Crystal  Space group  Functional  Electronic permittivity by r2SCAN
cubic Na2MoO4  Fd-3m  DFT-r2SCAN  2.81
tetragonal KAlSe2  I-42d  DFT-r2SCAN  4.25
trigonal Sc2HfO4I2  P-3m1  DFT-r2SCAN  5.22
Na4MgGe2Se6  C2  DFT-r2SCAN  5.32
monoclinic C11H6O10  P21/c  DFT-r2SCAN  2.14
rhombohedral Mg2ScAlO5  R3m  DFT-r2SCAN  3.25
monoclinic KLaGeSe4  P21  DFT-r2SCAN  5.35
ZnSO4  Cmcm  DFT-r2SCAN  2.93
trigonal CsAlW2O8  P-3m1  DFT-r2SCAN  2.68
triclinic K2H2TeO5  P-1  DFT-r2SCAN  2.46
monoclinic LiGaCl4  P21/c  DFT-r2SCAN  2.66
cubic Li3VS4  P-43m  DFT-r2SCAN  3.14
monoclinic BiCdO2Cl  P21/m  DFT-r2SCAN  4.46
orthorhombic BiPO4  Pbcn  DFT-r2SCAN  4.41
Cs2HgO2  I4/mmm  DFT-r2SCAN  3.18
β-Li3PO4  Pmn21  DFT-r2SCAN  2.44
Zn2ScO2N  P-3m1  DFT-r2SCAN  5.50
tetragonal ZnBeTe2  I-42d  DFT-r2SCAN  7.42
hexagonal CsLaO2  P63/mmc  DFT-r2SCAN  3.87
monoclinic Cu2GeI4  P2/m  DFT-r2SCAN  6.55
monoclinic TlBiO2  P21/m  DFT-r2SCAN  5.79
Na7B3N3Cl7  Pmm2  DFT-r2SCAN  2.54
rhombohedral CsICl2  R-3m  DFT-r2SCAN  3.36
matlockite-type PbBrF  -  DFT-r2SCAN  4.92